Computed values

r2SCAN+U gives ZnIn2VO6 (P1, no. 1) a quadrupole coupling size (V) of 8.65 MHz and a highest NQR line (V) of 1.84 MHz. r2SCAN+U gives SrAg2MnV2O8 (C2/c) a quadrupole coupling size (V) of 2.02 MHz and a highest NQR line (V) of 0.417 MHz. r2SCAN predicts that Nb2Fe5GeB2 (P4/mbm) has a quadrupole coupling size (Ge) of 15.5 MHz, a highest NQR line (Ge) of 2.58 MHz, a field gradient Vzz (B) of -0.19 ×10²¹ V/m², a field gradient's asymmetry (B) of 0.35, a quadrupole coupling size (B) of 0.182 MHz and a highest NQR line (B) of 0.093 MHz. r2SCAN predicts that Sc2Hf2Co3 (R-3m, no. 166) has a quadrupole coupling size (Hf) of 1245 MHz and a highest NQR line (Hf) of 267 MHz. r2SCAN predicts that Ca2Cu3ZnAs4 (P-4m2) has a quadrupole coupling size (Zn) of 2.15 MHz and a highest NQR line (Zn) of 0.645 MHz. r2SCAN gives Sc2Ni4ZnGa3 (P-4m2, no. 115) a quadrupole coupling size (Zn) of 13.2 MHz and a highest NQR line (Zn) of 3.95 MHz. r2SCAN gives ZrTa2Nb3 (P4/mmm) a quadrupole coupling size (Ta) of 402 MHz and a highest NQR line (Ta) of 86.1 MHz. r2SCAN gives Sc2ZrTiP4 (P2/m, no. 10) a quadrupole coupling size (Ti) of 4.92 MHz and a highest NQR line (Ti) of 1.04 MHz. r2SCAN predicts that LaNi2Si (P6_3/mmc, no. 194) has a quadrupole coupling size (Ni) of 19.8 MHz, a highest NQR line (Ni) of 9.91 MHz, a field gradient Vzz (Si) of 3.49 ×10²¹ V/m² and a field gradient's asymmetry (Si) of 0.00. r2SCAN+rVV10 predicts that KSbBr6 (P42/m) has a quadrupole coupling size (Sb) of 32.0 MHz and a highest NQR line (Sb) of 9.60 MHz. r2SCAN gives Ca2Rh3ZnGe4 (P-4m2, no. 115) a quadrupole coupling size (Zn) of 4.32 MHz and a highest NQR line (Zn) of 1.30 MHz. r2SCAN+U gives Cs2KMo3F12 (R-3m, no. 166) a quadrupole coupling size (K) of 4.42 MHz, a highest NQR line (K) of 2.21 MHz, a field gradient Vzz (Mo) of -11.5 ×10²¹ V/m², a field gradient's asymmetry (Mo) of 0.26, a quadrupole coupling size (Mo) of 6.10 MHz and a highest NQR line (Mo) of 1.81 MHz. r2SCAN+rVV10 gives CaLa2N (P-3m1, no. 164) a quadrupole coupling size (La) of 13.2 MHz, a highest NQR line (La) of 2.84 MHz, a field gradient Vzz (N) of 0.10 ×10²¹ V/m², a field gradient's asymmetry (N) of 0.00, a quadrupole coupling size (N) of 0.048 MHz and a highest NQR line (N) of 0.036 MHz. r2SCAN gives Pd6AlSb2 (P-62m, no. 189) a quadrupole coupling size (Sb) of 180 MHz and a highest NQR line (Sb) of 54.1 MHz. r2SCAN+rVV10 predicts that Ba4BiP2 (I-42d, no. 122) has a quadrupole coupling size (Bi) of 10.6 MHz, a highest NQR line (Bi) of 1.76 MHz, a field gradient Vzz (P) of -1.96 ×10²¹ V/m² and a field gradient's asymmetry (P) of 0.17. r2SCAN+rVV10 gives CsBrF (I4/mmm, no. 139) a quadrupole coupling size (Br) of 709 MHz, a highest NQR line (Br) of 354 MHz, a field gradient Vzz (F) of 5.30 ×10²¹ V/m² and a field gradient's asymmetry (F) of 0.00. r2SCAN predicts that Sc2Ir3Al (P6_3/mmc, no. 194) has a quadrupole coupling size (Al) of 10.4 MHz and a highest NQR line (Al) of 3.13 MHz. r2SCAN gives CaY3Zr2N6 (C2/m, no. 12) a quadrupole coupling size (Zr) of 16.6 MHz and a highest NQR line (Zr) of 4.85 MHz. r2SCAN+U gives Ca2NiAsO6 (P2_1/m, no. 11) a quadrupole coupling size (As) of 79.3 MHz and a highest NQR line (As) of 43.0 MHz. r2SCAN predicts that Ta4NbRu (Cmmm) has a quadrupole coupling size (Ru) of 53.2 MHz and a highest NQR line (Ru) of 15.4 MHz. r2SCAN+rVV10 predicts that Cs3SrGe2Cl9 (P-3m1, no. 164) has a quadrupole coupling size (Ge) of 0.392 MHz and a highest NQR line (Ge) of 0.065 MHz. r2SCAN predicts that Mg3Pd2AuIn3 (P-62m) has a quadrupole coupling size (Pd) of 4.04 MHz, a highest NQR line (Pd) of 1.21 MHz, a field gradient Vzz (In) of 3.85 ×10²¹ V/m², a field gradient's asymmetry (In) of 0.80, a quadrupole coupling size (In) of 71.9 MHz and a highest NQR line (In) of 11.3 MHz. r2SCAN+U gives BaSrInWO6 (C2/c, no. 15) a quadrupole coupling size (Sr) of 49.9 MHz, a highest NQR line (Sr) of 8.12 MHz, a field gradient Vzz (In) of 4.19 ×10²¹ V/m², a field gradient's asymmetry (In) of 0.14, a quadrupole coupling size (In) of 78.3 MHz and a highest NQR line (In) of 13.0 MHz. r2SCAN gives monoclinic KGdW a quadrupole coupling size (Gd) of 182 MHz, a highest NQR line (Gd) of 95.4 MHz, a field gradient Vzz (W) of 32.0 ×10²¹ V/m² and a field gradient's asymmetry (W) of 0.46.